cubic Mo$_{5}$Ta$_{3}$ (#229)
functional: DFT-r2SCAN
V/N: 16.4 Å³/atom